DFT results

At the RPBE level, TiAl (P4/mmm) (L10 structure, in uniaxial strain normal to (110), lateral lattice held) (remark: past the first instability in r2SCAN) shows a true tensile stress (at 30% tensile strain) of 18.0 GPa, a true tensile stress (at 33% tensile strain) of 17.9 GPa, a true tensile stress (at 36% tensile strain) of 17.8 GPa, a true tensile stress (at 39% tensile strain) of 17.7 GPa and a true tensile stress (at 42% tensile strain) of 17.7 GPa.

At the DFT-PBEsol level, cubic RuSi (Pm-3m) (one-dimensional strain normal to (111), laterally clamped) (remark: past the first instability in r2SCAN) shows a true tensile stress (at 45% tensile strain) of 35.9 GPa, a true tensile stress (at 48% tensile strain) of 35.9 GPa, a true tensile stress (at 51% tensile strain) of 35.9 GPa, a true tensile stress (at 54% tensile strain) of 35.8 GPa, a true tensile stress (at 57% tensile strain) of 35.7 GPa and a true tensile stress (at 60% tensile strain) of 35.6 GPa.

According to DFT-r2SCAN, GeTe (R3m) (polar rhombohedral structure, in uniaxial strain normal to (0001), lateral lattice held) has a true tensile stress (at 1.2% tensile strain) of 0.35 GPa, a true tensile stress (at 3% tensile strain) of 0.76 GPa, a true tensile stress (at 6% tensile strain) of 1.25 GPa, a true tensile stress (at 9% tensile strain) of 1.54 GPa, a true tensile stress (at 12% tensile strain) of 1.64 GPa and a true tensile stress (at 13.5% tensile strain) of 1.71 GPa.

At the DFT-r2SCAN level, TaSi2 (P6222) (C40 structure, in tension along [2-1-10], other stresses relaxed) shows a true tensile stress (at 15% tensile strain) of 29.0 GPa, a true tensile stress (at 17.5% tensile strain) of 29.7 GPa, a true tensile stress (at 20% tensile strain) of 29.6 GPa and a true tensile stress (at 22.5% tensile strain) of 28.6 GPa.

According to RPBE, tetragonal Sn (I41/amd) (β-Sn structure, uniaxial tension along [001], other stress components relaxed) has a true tensile stress (at 1% tensile strain) of 0.57 GPa and a true tensile stress (at 2.5% tensile strain) of 1.32 GPa.

At the DFT-PBEsol level, tetragonal Si3W5 (I4/mcm) (W5Si3 prototype, [100] tensile loading, all other stresses zero) shows a true tensile stress (at 1% tensile strain) of 3.73 GPa, a true tensile stress (at 2.5% tensile strain) of 8.72 GPa, a true tensile stress (at 5% tensile strain) of 15.3 GPa, a true tensile stress (at 7.5% tensile strain) of 19.8 GPa, a true tensile stress (at 10% tensile strain) of 22.4 GPa and a true tensile stress (at 12.5% tensile strain) of 23.7 GPa.

According to RPBE, cubic NTi (Fm-3m) (one-dimensional strain normal to (111), laterally clamped) (remark: past the first instability in r2SCAN) has a true tensile stress (at 12% tensile strain) of 45.5 GPa.

At the DFT-PBEsol level, cubic AlNi3 (Pm-3m) (L1_2 structure, uniaxial tension along [100], all other stress components relaxed) shows a true tensile stress (at 1% tensile strain) of 1.54 GPa, a true tensile stress (at 2.5% tensile strain) of 3.81 GPa, a true tensile stress (at 5% tensile strain) of 7.93 GPa, a true tensile stress (at 7.5% tensile strain) of 12.1 GPa and a true tensile stress (at 10% tensile strain) of 16.4 GPa.

According to RPBE, an ordered alloy with antimony at a site fraction x = 1/8 on the phosphorus sublattice of InP (F-43m) (charge-neutral In8P7Sb cell with F-43m symmetry, under [111] uniaxial tensile stress, remaining stresses zero) has a true tensile stress (at 14% tensile strain) of 8.17 GPa, a true tensile stress (at 14.5% tensile strain) of 8.16 GPa, a true tensile stress (at 15% tensile strain) of 8.10 GPa, a true tensile stress (at 15.6% tensile strain) of 7.99 GPa, a true tensile stress (at 16.2% tensile strain) of 7.66 GPa and a true tensile stress (at 17.5% tensile strain) of 6.49 GPa.

According to RPBE, Ru (Fm-3m) (in uniaxial strain normal to (110), lateral lattice held) (remark: past the first instability in r2SCAN) has a true tensile stress (at 24% tensile strain) of 46.2 GPa and a true tensile stress (at 27% tensile strain) of 45.0 GPa.

At the DFT-PBEsol level, cubic Rh (Fm-3m) (one-dimensional strain normal to (110), laterally clamped) shows a true tensile stress (at 1.2% tensile strain) of 6.26 GPa, a true tensile stress (at 3% tensile strain) of 14.2 GPa, a true tensile stress (at 6% tensile strain) of 24.2 GPa and a true tensile stress (at 9% tensile strain) of 30.7 GPa.

At the DFT-r2SCAN level, Co (Fm-3m) (in tension along [110], other stresses relaxed) shows a true tensile stress (at 1% tensile strain) of 2.77 GPa, a true tensile stress (at 2.5% tensile strain) of 6.07 GPa and a true tensile stress (at 5% tensile strain) of 9.90 GPa.

At the DFT-r2SCAN level, cubic CdTe (F-43m) (under uniaxial tension along [221], all other stress components relaxed) shows a true tensile stress (at 15% tensile strain) of 5.27 GPa, a true tensile stress (at 17.5% tensile strain) of 5.61 GPa, a true tensile stress (at 20% tensile strain) of 5.70 GPa, a true tensile stress (at 22.5% tensile strain) of 5.63 GPa and a true tensile stress (at 25% tensile strain) of 5.38 GPa.

At the DFT-PBEsol level, an ordered alloy with antimony at a site fraction x = 1/16 on the tungsten sublattice of W (Im-3m) (W15Sb (Pm-3m), neutral cell, [100] uniaxial tension with lateral and shear stresses relaxed) shows a true tensile stress (at 13.9% tensile strain) of 22.8 GPa, a true tensile stress (at 15% tensile strain) of 22.7 GPa, a true tensile stress (at 16.2% tensile strain) of 22.2 GPa and a true tensile stress (at 17.5% tensile strain) of 20.7 GPa.

At the RPBE level, FeAl (Pm-3m) (in tension along [100], other stresses relaxed) shows a true tensile stress (at 1% tensile strain) of 1.65 GPa, a true tensile stress (at 2.5% tensile strain) of 3.93 GPa and a true tensile stress (at 5% tensile strain) of 7.29 GPa.

According to DFT-r2SCAN, hexagonal Os (P63/mmc) (under uniaxial tension along [10-10], all other stress components relaxed) (remark: past the first instability in r2SCAN) has a true tensile stress (at 15% tensile strain) of 53.1 GPa, a true tensile stress (at 17.5% tensile strain) of 53.1 GPa and a true tensile stress (at 20% tensile strain) of 51.3 GPa.